Calculated properties

hexagonal Pd6SiTe2 (No. 189), (10-10) surface plane
functional: DFT-r2SCAN
adsorption energy of intact H2S (r²SCAN): -0.53 eV